1. diamond-cubic Ge (Fd-3m), B on Ge's site next to interstitial Li: HSE06 binding energy (positive if they attract) (Fermi level at the valence band's top) 0.31 eV, binding energy (positive if they attract) (Fermi level at mid-gap) 0.31 eV, binding energy (positive if they attract) (Fermi level at the conduction band's bottom) 0.31 eV, binding energy (positive if they attract) (between neutral defects) 1.06 eV
2. 4H-SiC, V_C-B_Si associate: HSE06 binding energy (positive if they attract) (B_Si(-1) + v_C(+2) → B_Si–v_C(+1)) 2.32 eV, binding energy (positive if they attract) (B_Si(-1) + v_C(+1) → B_Si–v_C(0)) 1.83 eV, binding energy (positive if they attract) (B_Si(-1) + v_C(0) → B_Si–v_C(-1)) 0.92 eV
3. Si, Clᵢ-Ge_Si associate: HSE06 binding energy (positive if they attract) (Ge_Si(0) + Cl_i(+1) → Ge_Si–Cl_i(+1)) -0.02 eV, binding energy (positive if they attract) (Ge_Si(0) + Cl_i(0) → Ge_Si–Cl_i(0)) -0.03 eV
4. o-HfO₂ (Pca2₁, no. 29), Y_Hf-F_O associate: r2SCAN binding energy (positive if they attract) (F_O(+1) + Y_Hf(0) → F_O–Y_Hf(+1)) 0.27 eV, binding energy (positive if they attract) (F_O(+1) + Y_Hf(-1) → F_O–Y_Hf(0)) 0.42 eV
5. tetragonal HfSiO₄ (I4₁/amd, no. 141), P_Si-B_Si associate: r2SCAN (remark: some electrons of B_Si–P_Si(-4) may be the host's own; B_Si–P_Si(-4) may not be converged; some electrons of P_Si(-3) may be the host's own) binding energy (positive if they attract) (B_Si(-1) + P_Si(-3) → B_Si–P_Si(-4)) -0.53 eV
6. β-Si₃N₄ (P6₃/m, no. 176), O_N-C_Si associate: HSE06 (remark: the host may rearrange around O_N(0)) binding energy (positive if they attract) (C_Si(0) + O_N(0) → C_Si–O_N(0)) 2.67 eV
7. α-quartz SiO₂, Sn_Si-Hf_Si associate: r2SCAN binding energy (positive if they attract) (Hf_Si(0) + Sn_Si(0) → Hf_Si–Sn_Si(0)) -0.22 eV
8. monoclinic InGaZnO₄ (P2/m, no. 10), Zn_Ga-W_In associate, chemically ordered alloy: HSE06 (remark: W_In(+3) may not be converged) binding energy (positive if they attract) (Fermi level at the valence band's top) 0.29 eV, binding energy (positive if they attract) (Fermi level at mid-gap) 0.95 eV
9. GaN, P_N-Li_Ga associate: r2SCAN (remark: Li_Ga–P_N can rearrange into a lower defect) binding energy (positive if they attract) (Li_Ga(-1) + P_N(0) → Li_Ga–P_N(-1)) 1.03 eV, binding energy (positive if they attract) (Li_Ga(-2) + P_N(0) → Li_Ga–P_N(-2)) 0.23 eV
10. theta-Al₂O₃, Ga_Al-F_O associate: HSE06 binding energy (positive if they attract) (F_O(+1) + Ga_Al(0) → F_O–Ga_Al(+1)) -0.03 eV, binding energy (positive if they attract) (F_O(-1) + Ga_Al(0) → F_O–Ga_Al(-1)) 1.75 eV
11. monoclinic ZrO₂ (P2₁/c, no. 14), C_O-C_O associate: HSE06 (remark: a level of C_O–C_O may be missing) binding energy (positive if they attract) (C_O(+1) + C_O(+3) → C_O–C_O(+4)) 4.73 eV, binding energy (positive if they attract) (C_O(+1) + C_O(+1) → C_O–C_O(+2)) 5.89 eV, binding energy (positive if they attract) (C_O(-2) + C_O(+3) → C_O–C_O(+1)) 5.26 eV, binding energy (positive if they attract) (C_O(-2) + C_O(+2) → C_O–C_O(0)) 4.71 eV, binding energy (positive if they attract) (C_O(-2) + C_O(0) → C_O–C_O(-2)) 2.44 eV, binding energy (positive if they attract) (C_O(-2) + C_O(-2) → C_O–C_O(-4)) -0.90 eV
12. β-Ga₂O₃, Gaᵢ-N_O associate: r2SCAN (remark: N_O–Ga_i(+4) may not be converged) binding energy (positive if they attract) (N_O(+1) + Ga_i(+3) → N_O–Ga_i(+4)) -0.63 eV
13. monoclinic ordered Hf₀.₅Zr₀.₅O₂ (Pc, no. 7), V_Hf-W_Hf associate, chemically ordered alloy: HSE06 (remark: W_Hf–v_Hf(-5) may not be converged; W_Hf–v_Hf can rearrange into a lower defect; v_Hf can rearrange into a lower defect; a level of W_Hf–v_Hf may be missing) binding energy (positive if they attract) (W_Hf(-1) + v_Hf(-4) → W_Hf–v_Hf(-5)) -0.34 eV
14. α-quartz GeO₂ (P3₁21, no. 152), Si_Ge-Hf_Ge associate: PBE0 binding energy (positive if they attract) (Hf_Ge(+1) + Si_Ge(0) → Hf_Ge–Si_Ge(+1)) 0.03 eV, binding energy (positive if they attract) (Hf_Ge(0) + Si_Ge(0) → Hf_Ge–Si_Ge(0)) 0.08 eV
15. zincblende Si₀.₅Ge₀.₅, V_Ge-V_Ge associate, chemically ordered alloy: HSE06 (remark: v_Ge–v_Ge(-1) can rearrange into a lower defect; v_Ge(0) can rearrange into a lower defect; v_Ge(-1) can rearrange into a lower defect) binding energy (positive if they attract) (v_Ge(-1) + v_Ge(0) → v_Ge–v_Ge(-1)) 1.75 eV
16. ZnO, Hᵢ-Al_Zn associate: r2SCAN binding energy (positive if they attract) (Al_Zn(+1) + H_i(+1) → Al_Zn–H_i(+2)) -0.53 eV